{"formula": "Cr at the Σ5 (210)[001] symmetric tilt grain boundary in fcc Rh", "case": "most stable site, one solute atom per 0.81 nm²", "xc": "DFT-r2SCAN", "solute-to-nearest-Rh distance for the Cr solute [Å]": 2.28, "Bader charge on the Cr solute atom [e]": 0.98, "Hirshfeld magnetic moment of the Cr solute [μB]": 2.15, "atomic volume of the Cr solute (Voronoi) [Å³]": 13.6}